First-principles data

Task: estimate the r2SCAN result for Fe2MnV (F-43m).
Answer: formation energy -0.07 eV/atom

Task: estimate the r2SCAN+rVV10 result for Pb3CaS4 (Cmmm).
Answer: formation energy -1.11 eV/atom

Task: estimate the r2SCAN+rVV10 result for C22H40N4 (P-1).
Answer: formation energy -0.13 eV/atom

Task: estimate the r2SCAN result for Rh6MoNb (P4/mmm).
Answer: formation energy -0.39 eV/atom

Task: estimate the r2SCAN result for CaGeS2 (Pmn21).
Answer: formation energy -1.29 eV/atom

Task: estimate the r2SCAN+U+rVV10 result for CsNiBr4 (C2/m).
Answer: formation energy -0.91 eV/atom

Task: estimate the r2SCAN result for PtV2 (Fmmm).
Answer: formation energy -0.38 eV/atom

Task: estimate the r2SCAN result for GaPd3As (Pmc21).
Answer: formation energy -0.45 eV/atom

Task: estimate the r2SCAN+U result for FeOF (P21/c).
Answer: formation energy -2.11 eV/atom

Q: What does r2SCAN give for Pt9Ti2Y (P4/mmm)?
A: The formation energy is -0.98 eV/atom.

Q: What does r2SCAN give for LaRhAs (P-6m2)?
A: The formation energy is -1.26 eV/atom.

Q: What does r2SCAN+U give for Cu2PuO10P2 (C2/m)?
A: The formation energy is -2.19 eV/atom.

Task: estimate the r2SCAN+rVV10 result for C12H24Br8Fe3N24 (P-3).
Answer: formation energy -0.08 eV/atom

Q: What does r2SCAN+U+rVV10 give for Cu2TiF8 (C2/m)?
A: The formation energy is -2.59 eV/atom.

Task: estimate the r2SCAN result for InIr2La5 (I4/mcm).
Answer: formation energy -0.69 eV/atom

Q: What does r2SCAN give for Ba3Ag4Al2 (C2/m)?
A: The formation energy is -0.24 eV/atom.

Q: What does r2SCAN+U give for CrPoO2 (R-3m)?
A: The formation energy is -1.38 eV/atom.

Task: estimate the r2SCAN result for Y2Ni4Ga3Sn (P-4m2).
Answer: formation energy -0.57 eV/atom

Q: What does r2SCAN give for GaCo5Sc5 (Cmcm)?
A: The formation energy is -0.25 eV/atom.

Q: What does r2SCAN give for Ir6WV (P4/mmm)?
A: The formation energy is -0.43 eV/atom.

Task: estimate the r2SCAN result for V2BiLuO8 (I-4m2).
Answer: formation energy -2.67 eV/atom

Task: estimate the r2SCAN result for AlCu2Zr2 (Cmmm).
Answer: formation energy -0.32 eV/atom

Task: estimate the r2SCAN+rVV10 result for Te6O11Br2 (Cmcm).
Answer: formation energy -1.04 eV/atom

Q: What does r2SCAN+U+rVV10 give for CoAgRbCl4 (P21/m)?
A: The formation energy is -1.26 eV/atom.

Q: What does r2SCAN give for FeTeSe (Pmn21)?
A: The formation energy is -0.16 eV/atom.

Task: estimate the r2SCAN+U+rVV10 result for VIn2TlCl6 (P21/c).
Answer: formation energy -1.21 eV/atom

Q: What does r2SCAN+rVV10 give for NpLiCsBr5 (P-1)?
A: The formation energy is -1.90 eV/atom.

Q: What does r2SCAN give for Nb3HfS6 (P6322)?
A: The formation energy is -1.43 eV/atom.

Task: estimate the r2SCAN result for Hf2Ru3Ga2 (C2/m).
Answer: formation energy -0.60 eV/atom

Task: estimate the r2SCAN+rVV10 result for UPtTlSe3 (Cmcm).
Answer: formation energy -0.94 eV/atom

Q: What does r2SCAN give for La2RuIn3 (P63/mmc)?
A: The formation energy is -0.52 eV/atom.

Q: What does r2SCAN+rVV10 give for Sn2NpK3S6 (C2/m)?
A: The formation energy is -1.26 eV/atom.